First-principles data

r2SCAN predicts that Ag5Si in Amm2 (+3% uniaxial strain along [100]) has a unit-cell edge length a of 4.825 Å, a lattice parameter b of 2.848 Å, a lattice parameter c of 14.91 Å, a volumetric mass density of 9.195 g/cm³, an average distance from each atom to its closest neighbor of 2.831 Å and a shortest Si nearest-neighbour distance of 2.819 Å.

PBEsol gives AlGa$_{4}$Fe in I4/mcm, no. 140 (+2% strain applied along the [110] axis) a unit-cell edge length a of 6.253 Å, a lattice parameter c of 9.455 Å, a volumetric mass density of 6.501 g/cm³, an average distance from each atom to its closest neighbor of 2.495 Å, a shortest Al nearest-neighbour distance of 2.364 Å and a longest Al bond length in the first coordination shell of 2.364 Å.

r2SCAN predicts that ordered Ta$_{0.5}$Nb$_{0.5}$N in Cm, no. 8 (pressurized to 6 GPa) has a unit-cell edge length a of 13.21 Å, a lattice parameter b of 3.130 Å, a lattice parameter c of 5.405 Å, a volumetric mass density of 9.825 g/cm³, an average distance from each atom to its closest neighbor of 1.960 Å and a shortest N nearest-neighbour distance of 1.951 Å.

PBEsol gives Pt$_{3}$Fe$_{4}$Mn in Pm, no. 6 ((001) plane strained biaxially by -2%) a unit-cell edge length a of 2.600 Å, a lattice parameter b of 8.302 Å, a lattice parameter c of 4.557 Å, a volumetric mass density of 14.58 g/cm³, an average distance from each atom to its closest neighbor of 2.480 Å and a shortest Mn nearest-neighbour distance of 2.401 Å.